Calculated properties

amorphous In-Zn-O with In:Zn = 1:5, Zn atom (neighbours O at 1.94, 2.02, 2.03 and 2.15 Å; nearest metal Zn at 2.84 Å; 2.38 Å from the defect) at interstitial H (charge +1; as a hydroxyl; nearest metals Zn at 2.2 Å, Zn at 2.4 Å, Zn at 2.6 Å, Zn at 2.7 Å and In at 2.8 Å) | r2SCAN (remark: such values missed their lab check; a learned potential made the glass) | ⁶⁷Zn C_Q 18.5 MHz | quadrupole asymmetry parameter η 0.42
amorphous oxide with a metal composition of In:Ga:Zn = 3:1:1, Zn atom (bonded to 4 O; 2.80 Å from the defect) at an O vacancy holding two H (charge +2; as one H on metal and a hydroxyl; the missing O was bonded to 2 In and 1 Ga; nearest metals Ga at 1.7 Å, In at 2.3 Å, In at 2.9 Å, In at 3.3 Å and Zn at 3.4 Å) | LAK on r²SCAN geometries (remark: such values missed their lab check; a learned potential made the glass; includes a lasting rearrangement of the glass) | ⁶⁷Zn C_Q 15.2 MHz
amorphous oxide with a metal composition of In:Ga:Zn = 1:1:4, Zn atom (bonded to 4 O; 2.04 Å from the defect) at an O vacancy (charge +2; the missing O was bonded to 4 Zn; nearest metals Zn at 1.9 Å, Zn at 2.0 Å, Zn at 2.2 Å, Zn at 2.5 Å and Zn at 3.4 Å) | LAK on r²SCAN geometries (remark: such values missed their lab check; a learned potential made the glass; includes a lasting rearrangement of the glass) | ⁶⁷Zn C_Q 29.9 MHz
amorphous oxide with a metal composition of In:Ga:Zn = 1:4:1, Zn atom (bonded to 4 O at 1.87 to 2.26 Å), quenched, defect-free, sample ID 4 | HSE06 on r²SCAN geometries (remark: such values missed their lab check; a learned potential made the glass) | ⁶⁷Zn C_Q -39.2 MHz
amorphous oxide with a metal composition of In:Ga:Zn = 1:2:1, Zn atom (bonded to 4 O at 1.91 to 1.97 Å), quenched, defect-free, sample ID 6 | HSE06 on r²SCAN geometries (remark: such values missed their lab check; a learned potential made the glass; the sign means little, as η is near 1) | ⁶⁷Zn C_Q 15.6 MHz
amorphous In-Zn-O with In:Zn = 1:3, Zn atom (bonded to 3 O; to 4 O without the defect; 3.38 Å from the defect) at an O vacancy holding two H (charge +2; as one H on metal and a hydroxyl; the missing O was bonded to 4 Zn; nearest metals Zn at 1.9 Å, Zn at 1.9 Å, Zn at 2.1 Å, Zn at 3.2 Å and Zn at 3.4 Å) | HSE06 on r²SCAN geometries (remark: such values missed their lab check; a learned potential made the glass) | ⁶⁷Zn C_Q 54.8 MHz
amorphous Ga-Zn-O with Ga:Zn = 1:1, Zn atom (bonded to 4 O; 2.23 Å from the defect) at an O vacancy (charge +2; the missing O was bonded to 2 Ga and 2 Zn; nearest metals Ga at 1.9 Å, Zn at 2.2 Å, Zn at 2.3 Å, Ga at 3.3 Å and Zn at 3.6 Å) | HSE06 on r²SCAN geometries (remark: such values missed their lab check; a learned potential made the glass; includes a lasting rearrangement of the glass) | ⁶⁷Zn C_Q 41.6 MHz
amorphous phase of InGaZnO4 (3 K/ps quench), Zn atom (bonded to 4 O; 3.60 Å from the defect) at an O vacancy holding one H (charge -1; as H on metal; the missing O was bonded to 3 Ga; nearest metals Ga at 1.7 Å, Ga at 2.0 Å, Ga at 2.2 Å, Ga at 3.0 Å and Zn at 3.3 Å) | HSE06 on r²SCAN geometries (remark: such values missed their lab check; a learned potential made the glass; metals trap two of the electrons, and in HSE06 such forms are almost never as stable as charge +1) | ⁶⁷Zn C_Q 29.5 MHz
amorphous In-Ga-Zn oxide (In:Ga:Zn = 3:2:1), Zn atom (bonded to 4 O; 2.44 Å from the defect) at interstitial H (charge +1; as a hydroxyl; nearest metals Ga at 2.4 Å, Zn at 2.4 Å, Zn at 2.6 Å, In at 2.6 Å and In at 2.7 Å) | LAK on r²SCAN geometries (remark: such values missed their lab check; a learned potential made the glass; the sign means little, as η is near 1) | ⁶⁷Zn C_Q -25.7 MHz
amorphous Ga-Zn-O with Ga:Zn = 1:2, Zn atom (bonded to 4 O; 2.57 Å from the defect) at interstitial H (charge -1; as a hydroxyl; nearest metals Zn at 2.3 Å, Zn at 2.4 Å, Zn at 2.6 Å, Zn at 2.7 Å and Ga at 3.0 Å) | r2SCAN (remark: such values missed their lab check; a learned potential made the glass; metals trap two of the electrons, and in HSE06 such forms are almost never as stable as charge +1; includes a lasting rearrangement of the glass; the sign means little, as η is near 1) | ⁶⁷Zn C_Q -30.1 MHz | quadrupole asymmetry parameter η 0.99
amorphous In-Ga-Zn oxide (In:Ga:Zn = 1:3:6), Zn atom (bonded to 4 O; 3.67 Å from the defect) at an O vacancy holding two H (charge 0; as two H on metals; the missing O was bonded to 4 Zn; nearest metals Zn at 1.8 Å, Zn at 2.1 Å, Zn at 2.4 Å, Zn at 2.8 Å and Ga at 3.4 Å) | HSE06 on r²SCAN geometries (remark: such values missed their lab check; a learned potential made the glass) | ⁶⁷Zn C_Q 27.8 MHz
amorphous oxide with a metal composition of In:Ga:Zn = 5:1:3, Zn atom (bonded to 4 O; 3.90 Å from the defect) at an O vacancy holding one H (charge +1; as H on metal; the missing O was bonded to 4 In; nearest metals In at 2.0 Å, In at 2.0 Å, In at 2.3 Å, In at 3.6 Å and In at 3.6 Å) | r2SCAN (remark: such values missed their lab check; a learned potential made the glass) | ⁶⁷Zn C_Q 14.5 MHz | quadrupole asymmetry parameter η 0.16